Simulation summary

orthorhombic lanthanum tantalate, Au at the Ta position (Au_Ta), sublattice concentration 1/4 by DFT-LDA (remark: doubtful: it includes the strain energy of another functional's geometry) → substitutional energy 11.2 eV
VPd3 (Pm-3m), Pb substituting for V, 1 in 8 by PET-OMat-S (machine-learned potential) (remark: not the ground state) → substitutional energy 0.1 eV